Relaxed structures from a DFT study of Cu on Al's site in Ga3AlAs4 (P-43m)

They can include metastable forms and reference structures, such as a clean host or a free molecule. Learned potentials proposed many of the starting structures, and made any amorphous part.

A periodic cell (Al5As24CuGa18, charge +1, net moment 1 μB), relaxed in DD-RSH-CAM:
48
Lattice="-5.6712 -5.6712 5.6712 -5.6712 5.6712 5.6712 -5.6712 0 -11.3425" pbc="T T T"
As -7.116 1.429 -7.07
Ga -8.525 -2.881 -5.698
Al -5.702 -0.007 -5.67
Ga -8.52 2.897 -5.669
As -9.935 -4.334 -4.26
As -7.122 -1.437 -4.271
As -4.274 1.411 -4.261
As -9.939 1.451 -4.277
Ga -11.366 -2.884 -2.859
Ga -8.524 0.005 -2.857
Ga -2.872 -0.04 -2.859
Ga -11.319 2.896 -2.859
Ga -5.672 2.83 -2.828
As -12.745 1.429 -1.452
As -7.09 -4.255 -1.411
As -9.935 -1.434 -1.443
As -4.301 -1.411 -1.425
As -15.562 -1.306 -1.441
As -7.09 1.395 -1.417
As -9.928 4.268 -1.393
Ga -8.52 -2.84 -0.002
Al -11.335 0.005 -0.02
Al -5.691 -0.004 0.024
Ga -8.51 2.815 -0.004
As -12.733 -1.405 1.416
As -7.094 -1.446 1.443
As -9.928 1.401 1.418
As -4.29 1.433 1.445
As -7.097 4.267 1.395
As -1.498 -1.325 1.463
Ga -11.362 2.825 2.822
Ga -5.66 -2.89 2.86
Ga -14.156 -0.035 2.853
Ga -8.501 0.001 2.853
Ga -2.913 0.024 2.898
Ga -5.692 2.9 2.853
As -7.111 -4.334 4.269
As -9.912 -1.432 4.269
As -4.301 -1.437 4.292
As -7.086 1.453 4.267
Ga -8.506 -2.874 5.695
Al -11.335 -0.002 5.663
Al -5.684 0.026 5.673
Ga -8.51 2.89 5.651
Cu -5.685 5.554 5.677
As -7.06 -1.436 7.056
As -9.914 1.423 7.073
Ga -8.453 0.003 8.447

A periodic cell (Al5As24CuGa18), relaxed in HSE06:
48
Lattice="-5.6712 -5.6712 5.6712 -5.6712 5.6712 5.6712 -5.6712 0 -11.3425" pbc="T T T"
As -7.116 1.414 -7.09
Ga -8.521 -2.88 -5.684
Al -5.695 -0.009 -5.683
Ga -8.519 2.88 -5.69
As -9.917 -4.356 -4.283
As -7.116 -1.429 -4.268
As -9.934 1.448 -4.272
As -4.285 1.415 -4.266
Ga -11.35 -2.906 -2.878
Ga -14.135 -0.019 -2.869
Ga -8.531 0.001 -2.851
Ga -11.351 2.902 -2.884
Ga -5.685 -2.838 -2.846
Ga -2.877 -0.005 -2.85
Ga -5.675 2.835 -2.828
As -12.747 1.435 -1.457
As -9.941 -1.444 -1.438
As -4.282 -1.419 -1.421
As -15.572 -1.298 -1.391
As -7.102 1.403 -1.416
As -9.926 4.261 -1.421
Ga -8.518 -2.842 -0.001
Al -11.347 0.004 -0.018
Al -5.686 -0.002 0.019
Ga -8.512 2.833 0
As -12.747 -1.421 1.415
As -7.095 -1.443 1.439
As -1.457 -1.297 1.402
As -9.923 1.405 1.416
As -4.287 1.437 1.45
As -7.101 4.265 1.425
Ga -14.152 -0.015 2.847
Ga -5.688 -2.905 2.875
Ga -8.502 0.001 2.853
Ga -2.896 -0.007 2.866
Ga -5.672 2.905 2.883
As -7.12 -4.353 4.291
As -4.293 -1.45 4.28
As -9.923 -1.423 4.27
As -12.753 1.417 4.263
As -7.094 1.451 4.27
Ga -8.514 -2.876 5.672
Al -11.339 0 5.684
Al -5.68 0.011 5.67
Ga -8.508 2.883 5.684
Cu -5.682 5.646 5.662
As -7.066 -1.45 7.056
As -9.912 1.417 7.097
